DFT results

crystal; symmetry; system; theory; remark; result
SnGe5; P3m1; neutral Sn-on-Ge antisite (site 5 of 10), 48-atom cell; hybrid DFT (HSE06); -; theoretical occupied-unoccupied gap 0.124 eV
Ag2In2S3Te; C2, #5; P on the S site (site 2 of 2), 1 in 12; r2SCAN+rVV10; -; theoretical occupied-unoccupied gap 0.258 eV
NiTeO4; P2_1/c, #14; F on the O site (next to 2 Ni and 1 Te), 1 in 24; hybrid DFT (HSE06); -; "theoretical occupied-unoccupied gap 0.782 eV; net magnetic moment of the simulation cell (spin only) 1 μ_B; maximum spin magnetic moment on a single atom 1.763 μ_B"
InGaAlSb3; P2, #3; Ge on the Ga site, 1 in 4; r2SCAN-L; -; theoretical occupied-unoccupied gap 0.000 eV
La3NiAlS7; P63; -; optB88-vdW; not the ground state; theoretical occupied-unoccupied gap 0.382 eV
NbSn3S8; -; Ta on the Nb site in a sheet, 1 in 4; optPBE-vdW; doubtful: the k-points may have missed a band edge, or a crossing of bands; theoretical occupied-unoccupied gap 0.059 eV
rock-salt SnSe; -; Tl on the Sn site, 1 in 16; DFT (r2SCAN); -; theoretical occupied-unoccupied gap 0.000 eV
BaRuSbO6; P312; neutral Cu interstitial, 27-atom cell; PBE0; -; "theoretical occupied-unoccupied gap 1.152 eV; net magnetic moment of the simulation cell (spin only) 8 μ_B; maximum spin magnetic moment on a single atom 1.775 μ_B"
Sr3CuPtO6; C2/c, #15; In on the Pt site, 1 in 4; HISS; not the ground state; "theoretical occupied-unoccupied gap 1.483 eV; net magnetic moment of the simulation cell (spin only) 3 μ_B; maximum spin magnetic moment on a single atom 0.744 μ_B"
scheelite-type LiBiF4; -; S on the F site, 1 in 16; DD-r2SCANH; -; "theoretical occupied-unoccupied gap 4.134 eV; net magnetic moment of the simulation cell (spin only) 1 μ_B; maximum spin magnetic moment on a single atom 0.566 μ_B"
HfNiSi; R-3m, #166; neutral Ni vacancy (7-fold site), 36-atom cell; hybrid DFT (HSE06); -; theoretical occupied-unoccupied gap 0.039 eV
Ba2SrAl2As4; P-1; -; DFT (PBEsol); -; theoretical occupied-unoccupied gap 0.084 eV
GaBAs2; P3m1, #156; Zn on the Ga site, 1 in 9; hybrid DFT (HSE06); -; theoretical occupied-unoccupied gap 0.000 eV
BiN9; P-1; C substituting for N (site 1 of 9), 1 in 36; DD-RSH-CAM; -; "theoretical occupied-unoccupied gap 2.694 eV; net magnetic moment of the simulation cell (spin only) 1 μ_B; maximum spin magnetic moment on a single atom 0.286 μ_B"
CdHgS2; Pna2_1, #33; Au on the Hg site, 1 in 8; DFT (PBEsol); -; theoretical occupied-unoccupied gap 0.000 eV
RbKSn2Bi2; P3m1, #156; -; DFT-LDA; -; theoretical occupied-unoccupied gap 0.157 eV
In5AlAs4Sb2; P1; neutral As vacancy (site 4 of 4), 24-atom cell; MS0; -; theoretical occupied-unoccupied gap 0.000 eV
Pb6S5Se; Pmmm, #47; neutral S vacancy (site 1 of 3), 24-atom cell; hybrid DFT (HSE06); doubtful: the k-points may have missed a band edge, or a crossing of bands; theoretical occupied-unoccupied gap 0.074 eV
Rb2Sb2SSe3; P1, #1; P on the Se site (site 1 of 3), 1 in 12; DD-RSH-CAM; -; "theoretical occupied-unoccupied gap 1.387 eV; net magnetic moment of the simulation cell (spin only) 1 μ_B; maximum spin magnetic moment on a single atom 0.315 μ_B"
La5Ru3Al2; I2_13, #199; neutral La vacancy (16-fold site), 40-atom cell; hybrid DFT (HSE06); -; theoretical occupied-unoccupied gap 0.000 eV
NbTe4; C2/c, #15; Rh on the Nb site, 1 in 6; hybrid DFT (HSE06); -; theoretical occupied-unoccupied gap 0.000 eV
InGa6P3Sb4; Cm, #8; neutral Sb antisite on the Ga site (site 1 of 6), 42-atom cell; OFR2; -; theoretical occupied-unoccupied gap 0.000 eV
wurtz-kesterite Li2CoSnS4; -; Fe on the Co site, 1 in 4; DFT (PBEsol); -; theoretical occupied-unoccupied gap 0.067 eV
CaC2-type BaO2; -; Be on the O site, 1 in 32; hybrid DFT (HSE06); -; theoretical occupied-unoccupied gap 1.965 eV
In2Ga8P5Sb5; Cm; Pb substituting for In (next to 2 P and 2 Sb), 1 in 4; r2SCAN+SOC; -; theoretical occupied-unoccupied gap 0.000 eV
TaFe2Al; P4/mmm; Pb substituting for Al, 1 in 8; hybrid DFT (HSE06); -; theoretical occupied-unoccupied gap 0.000 eV
C40 CrSi2; -; Au on the Si site, 1 in 18; DFT (r2SCAN); -; theoretical occupied-unoccupied gap 0.000 eV
W3MoS5Te3; Pm, #6; As on the S site (site 4 of 5), 1 in 10; r2SCAN+D3(BJ); -; theoretical occupied-unoccupied gap 0.000 eV
In5GaP5As; Pmm2, #25; neutral P vacancy (site 3 of 5), 24-atom cell; WC; -; theoretical occupied-unoccupied gap 0.000 eV
Pb6Sn2Se3Te5; Amm2, #38; neutral Te vacancy (site 4 of 4), 32-atom cell; hybrid DFT (HSE06); -; theoretical occupied-unoccupied gap 0.000 eV
InGa7Sb8; Fmm2, #42; -; WC; -; theoretical occupied-unoccupied gap 0.000 eV
NaCl-type SnTe; -; -; PBEsol+U; -; theoretical occupied-unoccupied gap 0.051 eV